LaYN2 in P4/mmm, No. 123
functional: B3LYP
remark: doubtful: it includes the strain energy of another functional's geometry
energy of mixing from LaN and YN in the Fm-3m structure: 94.40 meV/atom

ordered In0.75Al0.25P in Cm, No. 8, (010) face, 10.3 Å thick film
functional: r2SCAN+rVV10
remark: doubtful: it includes the strain energy of another functional's geometry
surface energy: 0.89 J/m²

B2 TiRu, W_Ti defect, x_W = 25%
functional: LAK
remark: doubtful
density of states within about 0.4 eV of the Fermi level: 0.725 states/eV per atom

rhombohedral Al4C3, As_C defect (5-fold site), +1.5% biaxial strain in the (0001) plane, 1/12 doping
functional: LDA
remark: doubtful: it includes the strain energy of another functional's geometry
substitution energy: 2.32 eV